Task: estimate the HSE06 result for neutral Zn on the Bi site in Sc6ZnBi2 (P-62m, No. 189) (27-site supercell, all Δμ = 0 relative to the elemental phases) (remark: doubtful: it includes the strain energy of another functional's geometry).
Answer: formation energy 1.8 eV

Q: What does HSE06 give for a neutral vacant Ca site in CaYRh2 (P4/mmm, No. 123) (32-site supercell, all Δμ = 0 relative to the elemental phases) (remark: doubtful: it includes the strain energy of another functional's geometry)?
A: The formation energy is 3.1 eV.

Q: What does r2SCAN give for a neutral vacant Nb site in PbNbO3 (Pm-3m, No. 221) (40-site supercell, all Δμ = 0 relative to the elemental phases)?
A: The formation energy is 1.5 eV.

Task: estimate the PBEsol result for a neutral Y vacancy in Y2CS (R-3m) (28-atom cell, from the pure elements).
Answer: formation energy 7.2 eV

Q: What does r2SCAN give for a neutral Rh vacancy (next to 8 Rh and 4 Ti) in TiRh5Zn2 (I4/mmm) (32-atom cell, from the pure elements)?
A: The formation energy is 2.8 eV.

Q: What does PBEsol give for a neutral Ba vacancy (12-fold site) in Ba3Tm2O5Cl2 (I4/mmm) (24-atom cell, from the pure elements)?
A: The formation energy is 6.5 eV.

Task: estimate the HSE06 result for a neutral vacant Tl site in TlO3Cl (R3m, No. 160) (35-site supercell, all Δμ = 0 relative to the elemental phases) (remark: doubtful: it includes the strain energy of another functional's geometry).
Answer: formation energy 3.5 eV

Q: What does SCAN+rVV10 give for the neutral Cs self-interstitial in Cs4Ag2PBi (Amm2, No. 38) (32-site supercell, all Δμ = 0 relative to the elemental phases) (remark: doubtful: it includes the strain energy of another functional's geometry)?
A: The formation energy is 1.7 eV.

Q: What does PBEsol+D3(BJ) give for a neutral vacant Cu site in AuCu3 (P63/mmc, No. 194) (supercell size: 24 atoms, chemical potential limit: Au-rich) (remark: doubtful: it includes the strain energy of another functional's geometry)?
A: The formation energy is 1.4 eV.

Task: estimate the HSE06 result for a neutral vacant Ga site (site 3 of 3) in InGa2P3 (P2, No. 3) (24-site supercell, all Δμ = 0 relative to the elemental phases) (remark: doubtful: it includes the strain energy of another functional's geometry).
Answer: formation energy 5.2 eV

Task: estimate the r2SCAN+D3(BJ)-ATM result for a neutral vacant P site (site 5 of 5) in InGa7P5As3 (Cm, No. 8) (32-site supercell, all Δμ = 0 relative to the elemental phases).
Answer: formation energy 3.6 eV

Task: estimate the r2SCAN+D3(BJ) result for a neutral vacant Se site (site 1 of 2) in ordered ZnSe0.75Te0.25 (Pmm2, No. 25) (32-site supercell, all Δμ = 0 relative to the elemental phases).
Answer: formation energy 2.8 eV

Task: estimate the PBEsol result for a neutral vacant Ga site in HfRuPdGa (I-4m2, No. 119) (32-site supercell, all Δμ = 0 relative to the elemental phases).
Answer: formation energy 3.0 eV

Q: What does HSE06 give for a neutral He interstitial defect in Ca4PAsBr2 (P2/m, No. 10) (32-site supercell, all Δμ = 0 relative to the elemental phases) (remark: doubtful: it includes the strain energy of another functional's geometry)?
A: The formation energy is 0.6 eV.

Task: estimate the MS-PBEl result for a neutral Cd-on-Sn antisite in Ag2CdSnSe4 (Pm) (32-atom cell, from the pure elements) (remark: doubtful: it includes the strain energy of another functional's geometry).
Answer: formation energy 0.1 eV

Q: What does PBEsol give for a neutral O interstitial in La14InAl (P4/mmm) (32-atom cell, from the pure elements)?
A: The formation energy is -5.5 eV.

Task: estimate the r2SCAN+rVV10 result for a neutral Zr vacancy (next to 6 S) in Zr2Sn3S5Se5 (P3m1) (45-atom cell, from the pure elements).
Answer: formation energy 9.4 eV

Task: estimate the PBEsol result for a neutral Ti vacancy in Ti2TaAl3 (Cmmm) (36-atom cell, from the pure elements).
Answer: formation energy 2.4 eV

Q: What does PBEsol give for neutral Tl on the La site in LaHg2Tl (Fm-3m, No. 225) (32-site supercell, all Δμ = 0 relative to the elemental phases)?
A: The formation energy is 1.8 eV.

Q: What does HSE06+D3(BJ) give for a neutral vacant Pt site in Hf2PtS6 (P-3m1, No. 164) (36-site supercell, all Δμ = 0 relative to the elemental phases) (remark: doubtful: it includes the strain energy of another functional's geometry)?
A: The formation energy is 4.3 eV.

Task: estimate the mBEEF result for a neutral Pb-on-Sn antisite in Pb2CdSnSe4 (R-3m) (32-atom cell, from the pure elements) (remark: doubtful: it includes the strain energy of another functional's geometry).
Answer: formation energy -0.4 eV

Q: What does r2SCAN give for neutral Ru on the Zn site in RuCu3Zn4 (P4/mmm, No. 123) (32-site supercell, all Δμ = 0 relative to the elemental phases)?
A: The formation energy is 1.0 eV.

Q: What does r2SCAN give for a neutral vacant O site in YbBi2O4I (P4/mmm, No. 123) (32-site supercell, all Δμ = 0 relative to the elemental phases) (remark: doubtful)?
A: The formation energy is 2.2 eV.

Q: What does r2SCAN+rVV10 give for a neutral V-on-Mo antisite (next to 6 Te) in Mo2V2S5Te3 (P3m1) (36-atom cell, from the pure elements)?
A: The formation energy is 0.0 eV.

Q: What does LDA give for a neutral vacant Si site (site 6 of 9) in ordered Sn0.0625Ge0.125Si0.8125 (Cm, No. 8) (32-site supercell, all Δμ = 0 relative to the elemental phases) (remark: doubtful: it includes the strain energy of another functional's geometry)?
A: The formation energy is 2.2 eV.

Q: What does optPBE-vdW give for a neutral In vacancy (site 2 of 4) in In4GaAs3Sb2 (Cm) (30-atom cell, from the pure elements) (remark: doubtful: it includes the strain energy of another functional's geometry)?
A: The formation energy is 1.9 eV.

Task: estimate the vdW-DF3-opt1 result for the neutral C self-interstitial in Zr3Ta4C7 (P1, No. 1) (42-site supercell, all Δμ = 0 relative to the elemental phases) (remark: doubtful: it includes the strain energy of another functional's geometry).
Answer: formation energy 3.7 eV

Task: estimate the MACE-MPA-0 (machine-learned potential) result for a neutral vacant O site (site 3 of 3) in Ag2P2O7 (C2/m, No. 12) (33-site supercell, all Δμ = 0 relative to the elemental phases).
Answer: formation energy 2.6 eV

Q: What does LAK give for neutral Ru on the W site in W2RuB2 (P4/mbm, No. 127) (30-site supercell, all Δμ = 0 relative to the elemental phases) (remark: doubtful: it includes the strain energy of another functional's geometry)?
A: The formation energy is -0.2 eV.

Q: What does SCAN give for a neutral vacant Se site (next to 3 Hg and 1 Zn) in Hg2ZnSe3 (P3m1, No. 156) (24-site supercell, all Δμ = 0 relative to the elemental phases) (remark: doubtful: it includes the strain energy of another functional's geometry)?
A: The formation energy is 1.9 eV.

Q: What does HSE06 give for the neutral Ag self-interstitial in YAg6Al4 (P-6m2, No. 187) (33-site supercell, all Δμ = 0 relative to the elemental phases) (remark: doubtful: it includes the strain energy of another functional's geometry)?
A: The formation energy is 1.8 eV.

Task: estimate the r2SCAN result for a neutral O vacancy (next to 1 V) in HfV2WO10 (P4) (28-atom cell, from the pure elements).
Answer: formation energy 3.6 eV